DFT results

DFT-PBEsol run on Pd4S3O (space group I-42m) finished: polycrystalline P-wave velocity = 4.763 km s⁻¹, transverse sound velocity v_t of the polycrystalline aggregate = 1.791 km s⁻¹, Debye temperature Θ_D from the average sound velocity = 237.2 K
DFT-PBEsol run on Al2W3Ti3C4 (space group P3m1) finished: resistivity ρ at 300 K = 67.8 uOhm cm
DFT-r2SCAN run on Bi2O2Se (space group I4/mmm), +1.5% biaxial strain in the (110) plane finished: E(ε) − E(0) = 3.935 meV per atom, mean in-plane stress σ_∥ (positive = tensile) = 2.394 GPa
DFT-r2SCAN run on rock-salt LaO (space group Fm-3m), -1.5% biaxial strain in the (001) plane finished: electronic density of states near the Fermi level (within about 0.2 eV) = 0.488 states/eV per atom, mean magnitude of the group velocity on the Fermi surface = 7.234 10⁵ m/s, directionally averaged bare plasma frequency = 6.781 eV, basal-plane Drude plasma energy ħω_p = 6.819 eV, Drude ħω_p (c-axis component) = 6.703 eV, ρ_0λ averaged over transport directions = 8.629 10⁻¹⁶ Ω m²